Mo8AlCdGe2C4 [No. 44] / r2SCAN meta-GGA / average distance between Cd and its 12 nearest neighbours: 3.008 Å
PBr5 [No. 57], neutral interstitial oxygen (O_i), supercell size: 48 atoms / HSE06 hybrid DFT / calculated largest energy gap near the Fermi level: 2.210 eV / calculated occupied-unoccupied gap: 2.210 eV